[PBEsol] BaGe(BO3)2 (No. 148), compare: mixture: volume in PBEsol = 11.68 Å³ per atom, formation energy in PBEsol = -2.443 eV per atom
[PBEsol] YbMg(CO3)2 (No. 148), compare: mixture: volume in PBEsol = 10.69 Å³ per atom, formation energy in PBEsol = -2.174 eV per atom
[PBEsol] MgZrGe (Pnma), compare: mixture: volume in PBEsol = 18.56 Å³ per atom, formation energy in PBEsol = -0.549 eV per atom
[PBEsol] ordered Hf0.5Zr0.5N (No. 166), compare: structure: volume in PBEsol = 11.60 Å³ per atom, formation energy in PBEsol = -1.913 eV per atom